Simulation summary

formula  symmetry  method  energy of formation [eV/atom]  measured
Al2 Li3  R-3m  r2SCANh  -0.20  -
Ag2 Nb1 P2 S8  Pnma  vdW-DF3-opt2  -0.42  -
Co3Al2Si3O12  Ia-3d  RPBE  -1.97  -
Hg1 O4 S1  Pmn21  vdW-DF2  -0.94  formation enthalpy -1.216 eV/atom (orthorhombic, 298 K)